Simulation summary

amorphous InGaZnO4 (a-InGaZnO4), In atom (bonded to 6 O at 2.12 to 2.28 Å), defect-free, melt-quenched sample 5 by HSE06 on r²SCAN geometries (remark: such values missed their lab check, which had only other elements; a learned potential made the glass) → ¹¹⁵In NQCC (C_Q) 153 MHz